Compound; Symmetry; Case; Method; Remark; Result
Ba2Mg4AgAuSi2; Amm2; -; r2SCAN meta-GGA; -; formation energy -0.43 eV/atom
hexagonal Zn2Ca2SiGe; #187; (11-20)-oriented surface, 8.4 Å thick film; MGGAC; -; electron affinity 3.23 eV
rhombohedral Ni3Pt2Co2; #166; -; SevenNet-0 (machine-learned potential); -; "elastic constant C44 33.93 GPa; Poisson's ratio (Hill average) 0.390"
ScZr2PdCu2Al3; Amm2; Cd substituting for Pd, 1 in 4; DFT (PBEsol); -; substitution energy 2.24 eV
Y2ZnSn; P21/m; -; SOGGA; doubtful: it includes the strain energy of another functional's geometry; formation energy -0.60 eV/atom
tetragonal AlHg2AgS4; #121; Cd at the Ag position, 1/5 substitution; r2SCAN meta-GGA; -; "lattice constant a 5.838 Å; lattice constant c 11.19 Å; mean distance from the doped site to its 4 nearest neighbours 2.575 Å; change in volume per atom 1.282 %"
orthorhombic SnRhCoSc; #47; -; r²SCAN+rVV10; -; magnetic moment 0.23 μB/atom
monoclinic WP4; #15; (001)-oriented surface, 8.1 Å thick film; r2SCAN meta-GGA; -; work function 5.01 eV
monoclinic AlAu2Ca2; #15; (100)-oriented surface, 9.8 Å thick film; PET-OMat-S (machine-learned potential); -; surface energy 0.59 J/m2
rhombohedral Cu3PtCo3; #160; (11-20)-oriented surface, 5.1 Å thick film; DFT (PBEsol); doubtful; spin polarisation near the Fermi level -57.27 %
monoclinic ZnHgBe2Se4; #8; (010)-oriented surface, 9.7 Å thick film; DFT (PBEsol); -; surface energy 0.27 J/m2
D022-Ni3Ti; -; (100)-oriented surface, 5.3 Å thick film; TM; -; work function 4.45 eV